DFT results

[DD-PBE0] substitutional hydrogen on an oxygen site (H_O) in amorphous InGaZnO4, E_F = E_C, with ½O2 and ½H2 as reference states (remark: a learned potential made the glass; not checked against measurements): root-mean-square deviation of the formation energy from its site average, charge +1 = 0.34 eV